compound	case	functional	remark	result
clean Si(111)-2×2 with adatoms	reaction GeH4(g) → GeH3* + H* (dissociative adsorption; GeH3 goes to the Si adatom and H to the Si rest atom) at an adatom and the nearest rest atom (bare Si and bare Si), 1.54 nm² cell	transition-state theory on r²SCAN+rVV10	this method missed its lab check on barriers	log10 r (r in s⁻¹ per free site), from the gas phase at 1 Torr and 400 °C -0.2; log10 r (r in s⁻¹ per free site), from the gas phase at 1 Torr and 600 °C 0.8; log10 r (r in s⁻¹ per free site), from the gas phase at 1 Torr and 800 °C 1.4; log10 r (r in s⁻¹ per free site), from the gas phase at 1 Torr and 1000 °C 1.9; log10 of the rate coefficient in s⁻¹ for crossing the barrier out of the adsorbed state at 400 °C 6.3; log10 of the rate coefficient in s⁻¹ for crossing the barrier out of the adsorbed state at 600 °C 7.6
α-cristobalite SiO2(101) with 4.9 single silanols per nm²	etch step (*O)SiF3 + HCl(g) → *OH + SiClF3(g) (HCl breaking the last Si-O back bond; once the site has reacted with 2 HF), 1.63 nm² cell	transition-state theory on HSE06-D3(BJ)//r²SCAN+rVV10	r2SCAN+rVV10 missed its lab check on barriers	log10 r (r in s⁻¹ per free site) from the gas phase at 1 Torr, 25 °C -15.0; log10 r (r in s⁻¹ per free site) from the gas phase at 1 Torr, 250 °C -7.8; log10 r (r in s⁻¹ per free site) from the gas phase at 1 Torr, 600 °C -3.8; log10 of the unimolecular rate constant in s⁻¹ at 25 °C, adsorbed state to transition state -13.0; log10 of the unimolecular rate constant in s⁻¹ at 250 °C, adsorbed state to transition state -2.4; log10 of the unimolecular rate constant in s⁻¹ at 600 °C, adsorbed state to transition state 3.2
H-covered Si(001)-2×1	reaction SiH3(g) + H* → SiH4(g) (abstraction by a radical) at a surface Ge atom next to Ge, 2.36 nm² cell	transition-state theory on HSE06-D3(BJ)//r²SCAN+rVV10 with a CCSD(T) cluster correction	r2SCAN+rVV10 missed its lab check on barriers	log10 r (r in s⁻¹ per free site), from the gas phase at 1 Torr and 400 °C 2.6; log10 r (r in s⁻¹ per free site), from the gas phase at 1 Torr and 600 °C 2.9; log10 r (r in s⁻¹ per free site), from the gas phase at 1 Torr and 800 °C 3.2; log10 r (r in s⁻¹ per free site), from the gas phase at 1 Torr and 1000 °C 3.4; log10 of the rate coefficient in s⁻¹ for crossing the barrier out of the adsorbed state at 400 °C 10.1; log10 of the rate coefficient in s⁻¹ for crossing the barrier out of the adsorbed state at 600 °C 10.7